Simulation summary

BaSr3Pt4In8 in Cm, #8 by r2SCAN -> DOS within ~0.4 eV of E_F 0.390 states/eV per atom
VMn2Al5 in I4/mmm, #139, (100) slab, 7.6 Å film by PBEsol -> net spin moment 0.67 μ_B/atom